Computed values

gas-phase reaction CuCl(C2Me2) → CuCl + butyne, C2Me2: 2-butyne, butyne: 2-butyne by PBE0-D3(BJ) => r(Cu-C), leaving ligand, reactant geometry 1.987 angstrom, sum of Wiberg-Mayer bond orders to the leaving ligand 0.55, sum of Bader atomic charges over the leaving ligand in the reactant 0.08 e, electronic dissociation energy to frozen fragments 196 kJ/mol